{"compound": "tetragonal Pd12NiSn3", "space_group": "P4/mmm, No. 123", "method": "MACE-MPA-0 (machine-learned potential)", "remark": "without LO-TO splitting", "ω_max(Γ) [cm-1]": 203}